crystal  symmetry  case  functional  remark  result
Mn2Fe3PdNi4  P4mm  +1.5% uniaxial strain along [110]  DFT-PBE  -  mean transverse strain -0.507 %
In2GaAl3S9  -  sheet  DFT-PBEsol  doubtful  electron affinity 5.54 eV
Sr2VO3F  P4/nmm  -  PBE+U  -  volume 14.7 Å³/atom
Ga4SeTe5  R-3m  -  optB88-vdW  -  calculated band gap 0.00 eV
K4AgAuP2  Cm  -  DFT-r2SCAN  doubtful: it includes the strain energy of another functional's geometry  formation energy -0.52 eV/atom
Si2GeSn  R3m  -  DFT-PBEsol  -  lattice constant a 4.080 Å; lattice constant c 20.00 Å; density 4.275 g/cm³; mean distance to the nearest neighbour 2.422 Å
Pt2GaBi  Pmmn  -3% (001) biaxial strain, out-of-plane dimension fixed  DFT-PBE  -  density of states within about 0.2 eV of the Fermi level 0.361 states/eV per atom
2H-SiC  P63mc  input structure: wurtzite (B4)  DFT-r2SCAN  -  energy relative to the P3m1 structure 3.86 meV/atom
Y2TaAsO8  Cm  -3% biaxial strain in the (100) plane  DFT-PBE  -  lattice constant a 15.32 Å; lattice constant b 3.692 Å; lattice constant c 5.161 Å; density 6.397 g/cm³; mean distance to the nearest neighbour 1.944 Å; shortest distance from O to its first shell of neighbours 1.735 Å
V3Mn3Sn2  Pm  -  DFT-r2SCAN  doubtful  net magnetic moment 0.85 μB/atom
Cu3TaSe3S  R3m  +1.5% isotropic strain within the (11-20) plane  DFT-PBEsol  -  energy relative to the unstrained cell 2.113 meV/atom; mean in-plane stress, positive in tension 1.154 GPa
Si2VMo2N5  R3m  +1.5% [0001] uniaxial strain, lateral dimensions fixed  DFT (LDA)  -  calculated band gap 0.00 eV